DFT results

- orthorhombic CdZrO3 (space group Pnma, #62), at 20 GPa: DFT-HSE06 maximum first-shell bond length around oxygen 2.287 Å, change in cell volume -8.669 %
- monoclinic BiNbO4 (space group C2/c, #15), biaxial ε_∥ = +1.5%, (010) plane: DFT-HSE06 maximum first-shell bond length around oxygen 1.919 Å, lattice strain Δd/d_0 of the (010) planes -1.280 %
- monoclinic SnNb2O6 (space group C2/c, #15), uniaxial strain ∥ [100]: -3.6%: DFT-r2SCAN maximum first-shell bond length around oxygen 2.233 Å, mean ε_trans 0.941 %
- monoclinic UCu2P2O10 (space group C2/m, #12), biaxial ε_∥ = +2%, (010) plane: DFT-PBEsol maximum first-shell bond length around oxygen 1.812 Å, lattice strain Δd/d_0 of the (010) planes -1.472 %
- triclinic CdBiAsO5 (space group P-1, #2): DFT-r2SCAN maximum first-shell bond length around oxygen 2.451 Å
- orthorhombic CaZrO3, at 4 GPa: DFT-HSE06 maximum first-shell bond length around oxygen 2.427 Å, change in cell volume -2.295 %
- monoclinic Sr3MoO6 (space group C2/m, #12), at 5 GPa: DFT-HSE06 maximum first-shell bond length around oxygen 1.906 Å, change in cell volume -4.016 %
- monoclinic CuGeO3 (space group P21/c, #14), biaxial ε_∥ = +1.5%, (001) plane: DFT-r2SCAN maximum first-shell bond length around oxygen 2.149 Å, lattice strain Δd/d_0 of the (001) planes -1.218 %